Relaxed structures from a DFT study of interstitial O near the interface of amorphous SiO2 on amorphous InGaZnO4 (model 2)

They can include metastable forms and reference structures, such as a clean host or a free molecule. Learned potentials proposed many of the starting structures, and made any amorphous part.

A periodic cell (Ga40In40O301Si70Zn40), relaxed in HSE06:
491
Lattice="11 11 0 -11 11 0 0 0 26.7144" pbc="T T T"
In -2.643 5.679 0.033
O -7.48 9.063 0.119
In -0.028 9.11 0.096
O 3.544 9.155 0.114
O -3.942 12.31 0.124
O 6.933 12.393 0.122
In -2.676 16.686 0.056
In -0.044 20.02 0.059
Zn -1.93 12.149 0.219
Zn 8.994 12.149 0.201
O -3.754 3.883 0.504
O -3.742 14.84 0.514
Zn -0.264 3.502 0.609
Zn -0.29 14.541 0.632
O -4.271 6.845 0.728
O 6.667 6.831 0.707
O -4.193 9.413 0.933
O 6.714 9.392 0.888
Zn 5.831 11.082 0.886
O 9.693 10.539 0.968
O -1.238 10.575 1.046
Zn -5.116 11.09 0.959
Ga -8.479 10.498 1.094
Ga 2.538 10.571 1.126
Zn 2.664 7.599 1.156
Zn 2.655 18.57 1.23
O -1.271 18.842 1.319
O -1.234 7.889 1.359
O -1.502 2.394 1.732
O 3.944 6.314 1.714
Zn 2.345 13.592 1.74
O 3.967 17.282 1.717
Zn 2.321 2.527 1.811
O 1.489 9.197 1.819
O -6.783 11.012 1.789
O 4.223 11.072 1.82
O -1.471 13.416 1.785
O 1.449 20.152 1.824
O 0.988 4.037 2.048
O 0.992 15.087 2.04
O -1.956 5.335 2.057
O -9.395 11.814 2.146
O -1.967 16.329 2.062
In 8.45 9.237 2.23
O 1.63 11.889 2.179
In -2.505 9.245 2.297
Zn -0.308 17.567 2.348
Zn -0.476 0.731 2.429
Zn -0.321 6.58 2.373
Zn -0.441 11.767 2.475
In -3.099 3.429 2.58
In -5.262 6.658 2.589
In 5.717 6.667 2.591
In -3.098 14.424 2.605
O 1.481 6.847 2.911
O -7.461 14.372 2.954
O 3.531 14.37 2.971
O 1.479 17.829 2.955
In 2.835 5.279 3.17
In 2.852 16.279 3.208
O 7.448 7.647 3.435
O -4.401 13.021 3.39
O 6.608 13.036 3.398
O -3.544 7.642 3.461
Ga -6.459 10.276 3.476
Ga 4.557 10.289 3.482
O 8.918 10.805 3.522
O -4.251 5.072 3.64
Ga 1.651 8.598 3.628
O -2.091 10.823 3.566
O -4.254 16.077 3.638
Ga 1.626 19.586 3.647
O -7.481 8.773 3.746
O 3.542 8.778 3.741
In 0.074 3.618 3.848
Ga -2.522 5.979 3.81
O -4.663 10.202 3.776
O 6.354 10.202 3.772
In 0.073 14.627 3.83
Ga -2.524 16.99 3.805
Zn -6.199 13.415 4.024
Zn 4.805 13.415 4.027
O 0.143 1.637 4.217
Zn -9.112 11.806 4.288
Zn 1.908 11.837 4.293
O 0.149 12.656 4.259
O -1.859 4.053 4.374
O 4.432 6.266 4.418
O -0.945 6.702 4.418
Ga -3.658 11.673 4.442
Ga 7.362 11.673 4.413
O -1.855 15.064 4.385
O 4.439 17.275 4.425
O -0.947 17.712 4.412
O -7.158 11.638 4.505
O 3.859 11.64 4.525
O 0.922 10.014 4.617
O 0.903 21.004 4.628
O 1.538 4.66 5.079
Zn -4.13 8.689 5.123
Zn 6.883 8.69 5.114
Zn 10.071 11.083 5.144
O 1.533 15.659 5.091
Zn -0.926 11.11 5.163
Ga -5.272 16.152 5.325
Ga 5.728 16.152 5.329
Ga -7.29 7.726 5.468
Ga 3.718 7.725 5.46
O 1.786 7.785 5.535
O 8.618 12.337 5.642
O -6.441 14.667 5.594
O 4.556 14.673 5.598
O 1.778 18.785 5.553
O -2.391 12.35 5.661
O -5.977 9.018 5.986
O 5.035 9.016 5.982
Ga 2.764 3.642 6.136
In 0.245 6.36 6.109
O -4.37 6.723 6.139
O 6.635 6.726 6.13
O -2.706 9.571 6.115
O 8.314 9.567 6.102
Ga 2.762 14.643 6.146
In 0.239 17.354 6.107
O -4.842 11.969 6.252
O 6.166 11.969 6.263
O -8.669 12.835 6.268
O 2.334 12.837 6.281
In -1.997 3.241 6.388
O -3.959 4.224 6.403
In -1.991 14.249 6.396
O -3.961 15.227 6.404
Ga 1.096 9.495 6.46
In -6.696 11.07 6.522
In 4.317 11.063 6.531
Ga 1.086 20.492 6.475
O -0.002 10.986 6.924
O -0.009 21.988 6.921
O 3.952 6.699 7.042
O 3.946 17.697 7.046
O -1.457 5.313 7.083
O -1.458 16.316 7.091
Ga -3.268 5.792 7.319
O -8.311 9.895 7.272
O 2.696 9.888 7.27
Zn -3.151 11.39 7.297
Zn 7.851 11.388 7.287
Zn -4.851 13.698 7.277
Zn 6.149 13.696 7.278
Ga -3.271 16.795 7.319
Ga 0.873 1.51 7.407
O -0.148 3.028 7.375
O -0.132 8.34 7.44
Ga 0.874 12.511 7.414
O -0.153 14.025 7.4
O -0.138 19.338 7.449
Zn -5.45 7.742 7.504
Zn 5.554 7.747 7.5
Ga -1.955 8.839 7.581
Ga -1.958 19.838 7.582
O 2.805 4.136 7.893
O 2.803 15.135 7.903
O -2.964 13.28 8.14
O 8.043 13.279 8.133
O 1.044 6.108 8.166
O 1.041 17.107 8.172
O -2.789 7.392 8.338
O -2.797 18.395 8.341
Ga 2.948 5.97 8.37
Ga 2.944 16.97 8.375
Zn -0.084 4.541 8.594
O -6.596 11.622 8.595
O 4.4 11.622 8.601
Zn -0.079 15.542 8.611
O -2.633 10.117 8.792
O 8.362 10.119 8.788
Zn -7.684 13.529 8.882
Zn 3.315 13.523 8.885
O -5.608 14.08 9.009
O 5.396 14.077 9.011
O -3.832 5.266 9.063
O -5.584 8.743 9.067
O 5.414 8.745 9.066
O -9.365 12.483 9.083
O 1.632 12.477 9.093
O -3.832 16.266 9.064
Ga 0.64 7.827 9.227
In -7.458 9.707 9.175
In 3.538 9.707 9.179
Ga 0.638 18.824 9.231
O 2.547 7.747 9.552
O 2.546 18.747 9.553
Ga -2.404 2.703 9.812
O 4.144 5.765 9.821
Ga -2.316 6.194 9.818
Ga -2.406 13.705 9.816
O 4.146 16.766 9.821
Ga -2.319 17.196 9.822
Ga -5.364 15.665 9.92
Ga 5.636 15.664 9.918
Zn -1.184 10.581 10.034
Zn 9.812 10.581 10.031
O 0.477 20.576 10.05
O -1.52 4.397 10.126
O 0.48 9.575 10.053
O -1.524 15.399 10.136
O -1.049 1.515 10.185
O -0.701 7.086 10.23
O -1.054 12.515 10.198
O -0.705 18.087 10.235
In -3.975 8.981 10.3
In 7.021 8.981 10.302
In -5.722 12.361 10.404
In 5.278 12.36 10.408
Ga 0.68 1.997 10.538
Ga 0.677 12.996 10.547
O 1.042 3.79 10.907
O -7.302 13.644 10.859
O 3.699 13.646 10.861
O 1.037 14.791 10.914
Ga 3.67 7.077 11.149
O -7.535 10.556 11.058
O 3.466 10.559 11.062
O -3.655 13.168 11.103
O 7.351 13.161 11.104
Ga 3.671 18.073 11.15
O -3.149 7.151 11.174
O -3.151 18.151 11.18
O -4.913 10.653 11.292
O 6.083 10.653 11.299
O -2.295 9.748 11.533
O 8.702 9.748 11.53
Ga 2.742 3.898 11.695
In -9.451 10.103 11.743
In 1.551 10.107 11.747
Ga 2.738 14.895 11.699
O -5.079 15.762 11.746
O 5.924 15.759 11.743
Zn -0.425 4.681 11.912
O -5.733 7.866 11.89
O 5.267 7.87 11.89
Zn -0.434 15.678 11.924
O 0.912 1.094 12.111
O 0.916 12.097 12.122
In -1.364 7.957 12.241
In -1.367 18.958 12.248
O 2.984 5.672 12.259
O 2.678 8.256 12.285
O 2.986 16.667 12.262
O 2.675 19.253 12.284
In -3.385 11.415 12.434
In 7.611 11.41 12.444
Zn -4.088 14.4 12.68
Zn 6.917 14.398 12.676
O -0.245 6.32 12.831
In -4.331 6.43 12.767
In -6.634 9.639 12.753
In 4.37 9.645 12.758
O -0.25 17.319 12.837
In -4.334 17.434 12.773
Zn 1.438 7.053 13.195
Zn 1.441 18.039 13.189
O 0.291 9.06 13.305
O 0.285 20.062 13.3
O 2.62 3.413 13.467
O -4.812 12.832 13.49
O 6.19 12.838 13.498
O 2.62 14.409 13.471
O -0.658 3.455 13.611
O -2.92 4.726 13.551
O -0.658 14.457 13.631
O -2.922 15.727 13.556
O -2.852 7.58 13.826
O -8.575 10.479 13.793
O 2.433 10.476 13.8
O -2.857 18.587 13.836
In 0.96 2.111 13.887
O -2.041 11.702 13.857
O 8.946 11.672 13.878
In 0.962 13.113 13.903
O -5.423 10.473 14.168
O 5.583 10.482 14.176
In 3.458 5.093 14.282
In 3.469 16.08 14.286
O -5.715 6.206 14.421
O 5.274 6.219 14.423
Si 1.127 9.852 14.484
Si 1.122 20.85 14.48
Si -1.821 4.084 14.58
Si -1.829 15.083 14.593
Si -5.39 11.979 14.749
Si 5.617 11.987 14.76
O -10.847 11.056 15.006
O 0.157 11.064 14.994
O 2.167 6.511 15.096
Si -1.482 10.971 15.145
O 2.175 17.502 15.084
Si 9.516 10.956 15.169
O -6.835 12.536 15.235
O -2.031 9.482 15.337
O 4.172 12.539 15.251
O -2.678 3.01 15.441
Si -2.829 8.096 15.356
O 8.983 9.461 15.38
O -2.701 14.012 15.446
Si -2.843 19.09 15.372
O -6.962 8.226 15.609
O 4.026 8.233 15.625
O 1.643 2.442 15.734
O -1.129 5.001 15.748
Si -5.693 7.225 15.713
Si 5.295 7.232 15.72
O 1.441 19.909 15.745
O -4.388 8.129 15.816
O 6.593 8.145 15.816
O 1.433 8.918 15.758
O 1.653 13.436 15.752
O -1.144 15.991 15.772
O -4.401 12.119 16.038
O 6.606 12.138 16.05
Si 2.531 18.769 16.046
Si 2.52 7.777 16.063
Si -7.832 13.408 16.133
O 3.871 3.984 16.158
Si 3.175 13.402 16.159
O 3.869 14.983 16.179
O -2.107 7.225 16.487
O -1.815 11.769 16.499
O 9.182 11.765 16.517
Si -3.023 12.833 16.492
Si 7.989 12.845 16.501
O -2.168 18.19 16.509
O -5.905 6.216 16.959
O 5.085 6.214 16.961
Si -1.588 5.825 17.067
Si -1.61 16.807 17.093
Si 4.648 4.736 17.428
Si 4.653 15.744 17.439
O 2.553 7.536 17.643
O 2.566 18.519 17.623
O 3.199 12.94 17.695
O -7.815 12.954 17.669
O -5.083 14.883 17.847
O -2.766 5.066 17.869
O 5.919 14.889 17.862
O -2.754 16.026 17.925
O -3.052 13.386 18.006
O 7.97 13.424 18.008
O -0.44 6.147 18.16
O -0.459 17.163 18.171
O 0.779 0.778 18.41
O 0.794 11.778 18.441
Si -3.594 3.842 18.504
Si -3.61 14.8 18.516
O 3.64 4.822 18.657
O 3.653 15.854 18.672
Si -8.957 12.769 18.787
Si 2.068 12.756 18.825
Si 2.587 7.907 19.215
Si 2.572 18.939 19.182
O 1.416 3.175 19.269
O -1.077 9.76 19.254
O 1.457 14.175 19.294
O -1.107 20.788 19.258
O -7.998 9.471 19.431
O 2.991 9.437 19.508
Si -0.113 11.047 19.579
Si 10.883 11.058 19.566
Si -0.134 6.522 19.712
Si -0.135 17.563 19.713
O 1.114 18.576 19.739
O 1.147 7.492 19.787
O 3.669 7.03 20.011
O -8.08 12.083 19.965
O 2.935 12.052 20.003
O 3.614 18.067 20.03
O -3.609 3.924 20.11
O -3.653 14.827 20.123
Si 3.8 5.44 20.153
Si 3.824 16.486 20.16
O -1.038 1.151 20.348
O -1.073 12.117 20.343
O -1.29 7.414 20.429
O -1.296 18.441 20.445
O 0.125 5.122 20.503
Si -8.419 10.608 20.515
O 0.194 16.175 20.501
Si -1.678 8.977 20.586
O -10.014 10.515 20.632
Si 2.573 10.588 20.577
Si -1.689 20.008 20.6
Si 1.267 3.978 20.665
O 0.975 10.524 20.67
Si 1.311 15.006 20.675
O -5.749 16.21 20.739
O 5.312 16.353 20.692
O -3.272 9.034 20.92
O 7.719 9.082 20.939
O 2.651 4.743 21.034
O 2.716 15.734 21.056
Si -4.444 4.578 21.336
Si -4.509 15.418 21.363
O 1.012 2.86 21.8
O -1.172 9.965 21.827
O 9.835 10.003 21.83
Si -1.6 11.574 21.784
Si 9.42 11.617 21.786
O 0.999 13.895 21.803
O -3.219 11.509 21.888
O 7.802 11.572 21.872
O 3.187 10.443 22.042
O -7.779 10.47 21.961
O -3.55 5.606 22.166
O -5.332 9.817 22.249
Si -3.741 9.974 22.184
Si 7.263 10.051 22.188
O -3.647 16.444 22.221
O 5.669 9.954 22.255
O -5.12 14.225 22.258
O 5.932 14.448 22.283
O -0.957 1.554 22.939
O -0.956 12.514 22.922
Si -6.555 10.558 22.981
Si 4.461 10.739 22.968
O 4.875 12.276 23.101
Si 0.475 2.278 23.199
Si 0.453 13.278 23.182
O -2.264 18.413 23.34
O -1.354 4.951 23.408
O -2.05 7.401 23.411
O -6.038 12.036 23.352
O -1.376 16.03 23.393
Si -2.673 5.901 23.49
Si -2.761 16.875 23.496
Si -5.628 13.56 23.611
Si 5.319 13.737 23.564
O -3.18 9.672 23.679
O 7.825 9.755 23.686
O -9.646 12.183 24.028
O 1.38 12.243 24.032
O 0.539 3.507 24.234
O 0.905 6.084 24.227
O -6.993 14.234 24.234
O 3.964 14.421 24.18
O 0.431 14.487 24.232
O -7.063 9.88 24.342
O 0.945 17 24.286
Si -2.114 8.68 24.398
Si -2.192 19.656 24.372
Si -0.185 4.909 24.502
O 2.962 7.912 24.501
O 4.159 10.248 24.473
Si -0.237 15.912 24.502
O -4.468 13.74 24.738
O 6.444 13.787 24.737
O 3.22 18.347 24.793
O -0.755 20.126 24.847
O -3.441 5.631 24.854
O -0.731 9.285 24.88
O -3.473 16.597 24.885
Si 2.001 6.789 25.164
Si 3.991 8.883 25.313
O 5.472 8.228 25.43
Si -6.985 8.643 25.366
Si 2.057 17.385 25.391
O -5.411 8.289 25.482
O 3.225 5.716 25.575
Si -9.83 12.16 25.65
Si 1.213 12.309 25.657
Si 3.47 14.552 25.709
O -2.828 8.158 25.788
O 8.07 8.163 25.755
Si -7.461 14.201 25.767
O 2.768 15.985 25.926
O -0.744 4.923 26.043
O -0.795 15.926 26.043
O -0.205 1.815 26.18
O 2.672 4.54 26.175
O -0.203 12.867 26.199
O 2.382 13.404 26.24
O -9.562 10.691 26.257
O 1.539 10.861 26.278
O -8.555 13.088 26.276
Si -4.554 13.755 26.358
Si 6.347 13.857 26.354
O 1.274 7.364 26.475
Si 6.652 8.174 26.511
Si -4.24 8.202 26.558
O 1.303 18.159 26.586
O -6.16 13.874 26.691
O 4.759 14.18 26.657

A periodic cell (Ga40In40O301Si70Zn40, charge -1, net moment 1 μB), relaxed in HSE06:
491
Lattice="11 11 0 -11 11 0 0 0 26.7144" pbc="T T T"
In -2.65 5.655 0.02
O 1.294 18.016 0.019
O -7.455 9.139 0.077
In -0.025 9.095 0.089
O 3.55 9.075 0.128
O 6.948 12.392 0.13
In -2.955 16.294 0.072
In -0.057 20.134 0.051
Zn -2.134 12.241 0.213
Zn 9.004 12.199 0.204
O -3.768 3.878 0.523
Zn -0.28 3.544 0.628
Zn -0.411 14.471 0.636
O -4.33 6.751 0.663
O 6.825 6.906 0.689
O 6.856 9.452 0.922
Zn -5.289 10.896 0.869
O -4.278 9.28 0.956
O -1.331 10.601 0.968
O 9.73 10.616 0.965
Zn 5.889 11.076 0.957
Ga 2.552 10.536 1.094
Ga -8.502 10.571 1.139
Zn 2.709 7.588 1.233
Zn 2.729 18.668 1.237
O -1.214 7.895 1.349
O -1.082 18.961 1.424
O -4.437 15.41 1.614
O -1.507 2.429 1.742
Zn 2.328 2.608 1.72
O 3.99 6.271 1.72
Zn 2.298 13.61 1.709
Zn -0.078 17.341 1.678
O 3.977 17.329 1.722
O 1.459 9.187 1.794
O 4.231 11.029 1.802
O -1.581 13.388 1.817
O 1.485 20.175 1.798
O -6.835 11.006 1.867
O 0.983 4.103 2.032
O -1.937 5.346 2.037
O 0.933 15.105 1.966
O 1.628 11.873 2.12
O -1.855 16.348 2.066
O -9.411 11.904 2.154
Zn -0.263 6.551 2.298
In 8.538 9.235 2.275
In -2.519 9.262 2.254
Zn -0.476 0.79 2.442
Zn -0.482 11.765 2.403
In 5.846 6.448 2.484
In -3.1 3.442 2.601
In -5.233 6.667 2.58
O 1.506 6.841 2.943
In -3.043 14.407 2.881
O 1.39 17.78 2.946
O -7.531 14.342 3.021
O 3.456 14.389 2.978
In 2.892 5.296 3.216
In 2.863 16.335 3.22
O -3.518 7.638 3.436
O 7.481 7.679 3.389
O 6.588 13.045 3.382
Ga -6.48 10.235 3.535
Ga 4.557 10.26 3.478
O 8.925 10.855 3.52
O -4.225 5.083 3.638
Ga 1.621 8.595 3.627
O -2.099 10.804 3.572
O -4.394 13.01 3.551
Ga 1.531 19.524 3.63
O -7.539 8.743 3.74
O 3.506 8.778 3.733
Ga -2.349 17.146 3.742
In 0.114 3.646 3.85
Ga -2.48 5.996 3.79
O -4.677 10.163 3.799
O 6.348 10.217 3.78
In 0.165 14.643 3.834
O -4.07 16.17 3.842
Zn -6.207 13.412 4.034
Zn 4.775 13.424 3.989
Zn 1.914 11.807 4.211
O 0.177 12.652 4.193
O 0.156 1.67 4.253
Zn -9.107 11.812 4.256
O -1.831 4.069 4.369
O 4.468 6.257 4.427
O -0.908 6.706 4.408
Ga 7.347 11.685 4.41
O 4.464 17.284 4.417
O -7.168 11.622 4.537
Ga -3.665 11.616 4.512
O 3.851 11.638 4.489
O -1.71 15.078 4.477
O 0.913 10.013 4.606
O 0.884 20.994 4.602
O -1.073 17.914 4.74
O 1.553 4.673 5.111
Zn -4.127 8.663 5.122
Zn 6.89 8.659 5.076
Zn -0.899 11.147 5.129
Zn 10.073 11.103 5.138
O 1.578 15.669 5.103
Ga 5.75 16.16 5.323
Ga 3.721 7.719 5.437
Ga -5.239 16.188 5.382
Ga -7.314 7.729 5.455
O 1.78 7.794 5.549
O 8.609 12.359 5.631
O -6.417 14.681 5.619
O 4.583 14.675 5.574
O 1.766 18.775 5.561
O -2.369 12.348 5.691
O -6.002 9.017 5.974
O 5.018 9.025 5.956
Ga 2.787 3.64 6.145
In 0.258 6.364 6.115
O -4.356 6.734 6.142
O -2.727 9.558 6.131
O 8.278 9.586 6.098
Ga 2.796 14.64 6.138
O 6.615 6.757 6.215
In 0.221 17.343 6.183
O -4.833 11.93 6.31
O 6.154 11.98 6.253
O -8.642 12.837 6.304
O 2.374 12.833 6.277
In -1.977 3.252 6.38
O -3.941 4.238 6.405
Ga 1.095 9.493 6.455
In -6.712 11.075 6.547
In 4.302 11.074 6.506
In -1.964 14.259 6.453
O -3.945 15.233 6.458
Ga 1.085 20.482 6.451
O 0.006 10.989 6.901
O -0.003 21.989 6.909
O 3.953 17.682 7.025
O -1.441 5.325 7.094
O 3.921 6.72 7.053
Ga -3.258 5.8 7.328
O -8.324 9.892 7.281
O 2.689 9.902 7.274
Zn -3.127 11.391 7.329
Zn 7.847 11.387 7.258
Zn -4.845 13.692 7.288
Zn 6.167 13.7 7.264
O -1.467 16.294 7.274
Ga 0.88 1.508 7.407
O -0.144 3.028 7.394
Ga 0.903 12.501 7.39
O -0.109 14.024 7.427
Ga -3.273 16.809 7.36
Zn -5.466 7.753 7.489
Zn 5.518 7.785 7.504
O -0.126 8.347 7.466
O -0.128 19.343 7.471
Ga -1.951 19.829 7.539
Ga -1.951 8.835 7.585
O 2.802 4.125 7.907
O 2.845 15.12 7.898
O 8.064 13.281 8.122
O 1.055 6.122 8.203
O -2.973 13.276 8.161
O 1.065 17.086 8.191
Ga 2.952 5.948 8.375
O -2.787 7.394 8.361
Ga 2.968 16.954 8.363
O -2.807 18.444 8.4
Zn -0.07 4.545 8.605
O -6.621 11.617 8.624
O 4.417 11.616 8.592
Zn -0.037 15.508 8.697
O -2.615 10.105 8.81
O 8.394 10.138 8.753
Zn -7.689 13.513 8.89
Zn 3.342 13.492 8.853
O -5.604 14.061 9.036
O 5.431 14.058 9.009
O -3.817 5.257 9.072
O -5.591 8.729 9.07
O 5.406 8.773 9.075
O 1.665 12.432 9.065
O -9.383 12.478 9.097
O -3.848 16.287 9.099
In -7.471 9.697 9.185
In 3.522 9.729 9.178
Ga 0.655 18.814 9.222
Ga 0.642 7.832 9.26
O 2.567 18.73 9.54
O 2.556 7.772 9.619
Ga -2.391 2.71 9.798
O 4.116 5.736 9.842
Ga -2.313 6.192 9.837
Ga -2.427 13.681 9.841
O 4.172 16.753 9.808
Ga -2.288 17.159 9.827
Ga 5.651 15.642 9.919
Ga -5.374 15.656 9.931
Zn 9.863 10.575 9.966
O 0.517 20.576 10.016
O -1.513 4.398 10.14
O 0.504 9.567 10.106
Zn -1.166 10.56 10.065
O -1.06 12.495 10.127
O -1.059 1.508 10.229
In 7.112 8.943 10.191
O -1.554 15.362 10.204
O -0.678 18.067 10.231
O -0.707 7.091 10.256
In -3.96 8.971 10.274
In -5.745 12.342 10.434
In 5.294 12.337 10.401
Ga 0.664 12.981 10.47
Ga 0.678 1.997 10.557
O 3.711 13.627 10.826
O 1.023 14.786 10.826
O 1.031 3.794 10.918
O -7.323 13.641 10.875
O -7.545 10.541 11.076
O 3.489 10.593 11.072
O -3.651 13.109 11.137
O 7.358 13.155 11.086
Ga 3.67 18.052 11.129
O -3.16 7.138 11.197
Ga 3.637 7.082 11.157
O -3.13 18.127 11.177
O -4.938 10.61 11.286
O 6.14 10.608 11.275
O -2.3 9.732 11.542
O 8.752 9.726 11.474
Ga 2.718 14.865 11.637
Ga 2.732 3.917 11.694
In -9.465 10.09 11.739
O 5.275 7.79 11.842
In 1.578 10.127 11.808
O -5.084 15.721 11.763
O 5.927 15.727 11.752
Zn -0.421 4.691 11.936
O -5.76 7.829 11.919
O 0.834 12.083 12.036
Zn -0.463 15.57 11.972
O 0.925 1.089 12.127
O 2.972 16.627 12.22
In -1.356 18.916 12.226
O 2.94 5.702 12.266
In -1.386 7.953 12.277
In 7.72 11.413 12.343
O 2.64 19.213 12.252
O 2.731 8.334 12.385
In -3.443 11.354 12.467
In 4.535 9.613 12.612
Zn -4.085 14.359 12.692
Zn 6.896 14.356 12.695
In -4.325 17.392 12.749
In -4.355 6.405 12.779
In -6.669 9.597 12.768
O -0.273 17.251 12.825
O -0.24 6.331 12.854
Zn 1.437 17.94 13.093
Zn 1.426 7.115 13.244
O 0.241 20.059 13.247
O 0.27 9.051 13.36
O 6.195 12.745 13.448
O 2.638 14.341 13.4
O 2.591 3.439 13.47
O -4.866 12.812 13.484
O -0.688 3.425 13.614
O -2.959 4.672 13.611
O -0.613 14.321 13.627
O -2.886 15.616 13.588
O -8.588 10.398 13.803
O -2.861 18.535 13.806
In 0.95 2.112 13.895
O -2.888 7.539 13.866
O 2.164 10.776 13.876
O 8.955 11.671 13.867
In 1.08 12.943 13.876
O -2.304 11.362 14.062
O 5.479 10.412 14.2
O -5.495 10.471 14.188
In 3.46 16.003 14.241
In 3.447 5.106 14.281
O -5.756 6.16 14.432
O 5.284 6.198 14.412
Si 1.086 20.787 14.456
Si -1.837 4.032 14.615
Si 1.006 9.907 14.561
Si -1.783 14.941 14.596
Si 5.599 11.927 14.724
Si -5.469 11.984 14.746
O -10.842 11.017 14.997
O 2.113 17.396 14.981
O 2.176 6.533 15.101
Si 9.521 10.921 15.141
O -0.032 10.985 15.185
O -6.931 12.543 15.182
O 4.194 12.554 15.245
O 8.985 9.424 15.311
Si -2.81 19.038 15.338
Si -2.935 7.947 15.43
Si -1.639 10.755 15.352
O -2.606 13.826 15.438
O -2.67 2.964 15.517
O -7.081 8.165 15.58
O 4.071 8.222 15.637
O -1.963 9.203 15.615
Si -5.782 7.208 15.704
Si 5.321 7.203 15.716
O 1.666 13.444 15.725
O 1.335 19.793 15.699
O 1.591 2.465 15.754
O -1.098 4.946 15.762
O 6.643 8.081 15.832
O -4.512 8.165 15.765
O 1.498 8.956 15.759
O -1.132 15.87 15.778
O 6.61 12.034 15.995
Si 2.421 18.644 15.968
Si 2.558 7.797 16.058
O -4.547 12.191 16.074
Si -7.879 13.41 16.136
O 3.83 3.981 16.168
Si 3.181 13.396 16.154
O 3.872 14.975 16.175
O -2.062 18.149 16.434
O 9.183 11.692 16.509
Si 7.965 12.744 16.506
Si -3.106 12.762 16.535
O -2.507 6.89 16.554
O -2.061 11.549 16.682
O -5.978 6.237 16.982
O 5.097 6.184 16.952
Si -1.598 5.694 17.112
Si -1.621 16.738 17.052
Si 4.602 4.734 17.439
Si 4.707 15.718 17.412
O 2.412 18.277 17.523
O 2.574 7.537 17.635
O -7.827 12.918 17.662
O 3.178 12.937 17.689
O 6.072 14.95 17.657
O -2.86 16.041 17.822
O -5.166 14.854 17.908
O 7.858 13.215 18.047
O -3.1 13.408 18.012
O -2.483 4.765 18.082
O -0.443 6.279 18.085
O -0.507 17.044 18.181
O 0.746 0.765 18.36
O 0.769 11.787 18.428
Si -3.581 3.685 18.518
Si -3.661 14.823 18.504
O 3.575 4.886 18.646
O 3.815 15.666 18.729
Si -8.96 12.697 18.784
Si 2.034 12.776 18.809
Si 2.516 18.784 19.05
Si 2.578 7.949 19.193
O -8.098 9.343 19.159
O -1.205 20.778 19.183
O 1.468 3.113 19.296
O -1.097 9.766 19.26
O 1.407 14.183 19.294
O 2.993 9.485 19.439
Si 10.836 11.011 19.484
Si -0.126 11.049 19.576
Si -0.133 6.566 19.66
Si -0.19 17.485 19.709
O 1.108 18.433 19.728
O 1.126 7.562 19.753
O -8.107 11.909 19.923
O 3.64 17.988 19.868
O 3.627 7.08 20.038
O 2.907 12.095 19.994
Si 3.78 5.489 20.145
O 7.186 14.754 20.099
O -3.634 14.903 20.108
Si 3.825 16.424 20.165
O -1.017 1.124 20.315
Si -8.473 10.394 20.344
O -1.068 12.129 20.348
O 0.159 5.138 20.391
O -1.295 7.417 20.422
O -1.329 18.423 20.392
O -10.065 10.356 20.485
Si 2.575 10.613 20.532
O 0.085 16.116 20.545
Si -1.727 19.986 20.545
Si 1.282 3.987 20.642
Si -1.687 8.981 20.596
O 0.98 10.521 20.648
O 5.26 5.292 20.669
Si 1.248 14.991 20.69
O -3.277 9.035 20.949
O 7.694 9.054 20.932
O 5.238 16.322 20.881
O 2.661 4.753 21.035
O 2.636 15.765 21.024
Si -4.55 15.448 21.331
Si 6.463 15.42 21.382
O -7.824 9.985 21.738
Si 9.428 11.582 21.745
O 0.983 2.902 21.798
O -1.168 9.976 21.826
O 9.837 9.97 21.764
O 7.806 11.55 21.823
Si -1.607 11.583 21.784
O 0.987 13.895 21.842
O -3.225 11.518 21.871
O 3.234 10.452 21.964
O -5.256 14.217 22.094
O -3.544 5.378 22.176
Si -3.736 9.993 22.21
Si 7.285 10.03 22.194
O -5.32 9.851 22.282
O 5.7 9.88 22.322
O 5.836 14.237 22.27
O -3.709 16.43 22.26
Si -6.714 10.45 22.797
O -6.605 12.053 22.807
O -0.931 1.496 22.905
O -0.984 12.518 22.933
Si 4.432 10.583 23.013
Si 0.472 2.268 23.182
Si 0.412 13.291 23.219
O -2.222 7.396 23.337
Si -5.929 13.419 23.304
O -2.253 18.424 23.338
O -1.283 5.043 23.368
O 4.872 12.083 23.384
Si -2.691 5.846 23.463
O -1.494 16.017 23.514
Si -2.847 16.919 23.54
Si 5.289 13.607 23.625
O -3.146 9.717 23.7
O 7.942 9.794 23.662
O -9.607 12.226 24.029
O -7.122 14.264 24.04
O 1.34 12.252 24.058
O 0.463 3.466 24.243
O -7.116 9.867 24.243
O 3.935 14.333 24.187
O 1.041 5.968 24.294
O 0.348 14.491 24.275
Si -2.076 19.686 24.345
Si -2.152 8.629 24.387
O 3.918 9.881 24.354
O -4.776 13.115 24.386
O 0.874 16.986 24.373
Si -0.166 4.912 24.499
Si -0.325 15.91 24.59
O -3.425 5.55 24.837
O 3.305 7.329 24.821
O 6.441 13.791 24.754
O 3.113 18.365 24.847
O -0.6 20.123 24.774
O -0.716 9.103 24.868
O -3.643 16.759 24.895
Si -7.029 8.665 25.318
Si 2.156 6.343 25.409
O -5.461 8.261 25.426
Si 4.064 8.653 25.381
O 5.65 8.368 25.473
Si 2.019 17.331 25.457
Si -7.427 14.484 25.611
Si 1.251 1.311 25.659
Si 1.177 12.277 25.685
Si 3.459 14.496 25.717
O -2.882 8.114 25.771
O 8.251 8.31 25.775
O 2.902 4.927 25.863
O 2.784 15.941 25.913
O -0.758 4.933 26.028
Si -4.57 13.482 25.95
O -0.852 15.962 26.138
O -0.152 1.88 26.218
O -8.517 13.36 26.237
O -9.46 10.844 26.266
O 1.523 10.808 26.257
O -0.224 12.82 26.253
O 2.368 13.361 26.258
O -3.224 14.284 26.255
Si 6.345 13.848 26.373
O -6.025 14.155 26.397
Si -4.304 8.126 26.523
Si 6.845 8.254 26.527
O 1.381 7.091 26.604
O -4.191 12.084 26.709
O 4.749 14.144 26.67
